Computed values

formula & symmetry & functional & remark & energy relative to the P4/mbm structure [meV/atom] \\
\hline
cubic Sr$_2$MgWO$_6$ (strontium magnesium tungstate) & No. 225 & TPSS & doubtful: it includes the strain energy of another functional's geometry & -174.7 \\
tetragonal Sr$_2$ZrSnO$_6$ & No. 87 & r2SCAN & - & -9.60 \\
orthorhombic CsGeI$_3$ (cesium triiodogermanate) & No. 62 & MACE-MPA-0 (machine-learned potential) & - & -0.85 \\
Sr2GaSbO6 & I4/m & MACE-MPA-0 (machine-learned potential) & - & -21.15 \\
KBaI3 & R-3 & PBEsol+D3 & doubtful: it includes the strain energy of another functional's geometry & -53.73 \\
cubic Pt$_3$Al & - & MEAM (force field) & - & 0.00 \\
cubic strontium hafnium oxide & - & PBE & doubtful: it includes the strain energy of another functional's geometry & 18.43 \\